Computed values

With r2SCAN+rVV10, we obtain for Se10 Sn3 Ti1 Zr1 (No. 8) (remark: doubtful: it includes the strain energy of another functional's geometry) a mixing energy relative to Zr₂Sn₃Se₁₀ and Ti₂Sn₃Se₁₀ in the C2/m structure of 1.225 meV atom⁻¹.